Si impurity at the fcc Ir Σ9 (114)[1-10] symmetric tilt GB, 0.8 solute atoms per nm²
functional: RPBE
remark: the same calculation in r2SCAN missed its lab check; a lower structure may exist
most negative segregation energy among the sites, from the most stable site in bulk Ir (negative = attractive): -0.87 eV